Computed values

formula, space group, case, theory, remark, solute–vacancy binding enthalpy at 0 K (positive when the pair is bound) [eV]
IrAl, Pm-3m, "Hf diffusion by exchange with a vacancy, initial configuration Hf on Ir site plus V(Ir), ground-state pair has Hf shifted to the Al site", optB86b-vdW on r²SCAN geometries, not checked against measurements; may not be converged with the cell's size; the host rearranges differently round the pair and the lone vacancy, 0.36